TiPt5Al (P4/mmm) was studied in r²SCAN, where its compression modulus equals 217 GPa. Within GGA-PBEsol, Al1 La3 (#139) is found to have a compression modulus of 43 GPa. Within GGA-PBEsol, Hf5 N4 Te4 (#10) is found to have a compression modulus of 101 GPa. Within r²SCAN, MgVO2 (P2/c) is found to have a compression modulus of 177 GPa. Bi3 K3 Ra1 S8 Sr1 (#166) was studied in r²SCAN+rVV10, where its compression modulus equals 46 GPa. Co2 Ge7 Ni1 (#139) was studied in r²SCAN, where its compression modulus equals 127 GPa. Within r²SCAN, MoSi2-type Au2Al (#139) is found to have a compression modulus of 150 GPa. Within r²SCAN, Ga1 O2 Tl1 (#46) is found to have a compression modulus of 74 GPa. Within r²SCAN+rVV10, montroydite (HgO) (#62) is found to have a compression modulus of 52 GPa. In experiments on HgO (Pnma), the bulk modulus is 44 GPa. Cl1 Ga1 Te1 (#58) was studied in r²SCAN+rVV10, where its compression modulus equals 22 GPa. Within r²SCAN+rVV10, K1 P2 Si3 (#12) is found to have a compression modulus of 56 GPa. Within r²SCAN, La2UO3Te2 (P4/nmm) is found to have a compression modulus of 78 GPa.